[r²SCAN] cubic LiGeB in F-43m, cubic: volume = 11.3 Å³ per atom